Sc3AsN (Cmcm) by DFT (r2SCAN) → Sc 3d contribution to N(EF) in states per eV per Sc atom 0.91, As 4s contribution to N(EF) in states per eV per As atom 0.007, As 4p contribution to N(EF) in states per eV per As atom 0.049, N 2p contribution to N(EF) in states per eV per N atom 0.043
C28H40B2N8Ni (P-1) by hybrid DFT (HSE06) → calculated Eg (direct) 4.70 eV, calculated band gap with SOC 4.65 eV
ThCu2Si2 (I4/mmm) by DFT (r2SCAN) → reflectance dip wavelength 690 nm, dip reflectance 49 %
ZrTi2As (Cmcm) by DFT (r2SCAN) → plasma energy 2.73 eV, rms Fermi velocity ⟨v_F²⟩^(1/2) 2.78 ×10⁵ m/s, electrical resistivity times electron MFP 19.6 ×10⁻¹⁶ Ω m², minimum plasma frequency 2.00 eV, Drude plasma energy (maximum over directions) 3.62 eV, ρλ product along the best axis 11.9 ×10⁻¹⁶ Ω m²